DFT (r2SCAN) gives a regular Si-N bond near the interface of nitrided SiO2 on Si0.75Ge0.25(110) strained to Si (0.2 Å into the amorphous SiO2 from interface 1, total charge 0, reaction: Si-N + H2 → Si-H + H-N) (remark: one path at one site in one model; may include a change elsewhere in the stack; not checked against measurements) an energy of the reaction-path starting point relative to the neutral site and H$_2$ at infinite separation of 1.15 eV, an apparent reaction barrier measured from the isolated neutral site and gaseous H$_2$ of 2.16 eV and a final-state energy relative to the isolated neutral site and gas-phase H$_2$ of 0.31 eV.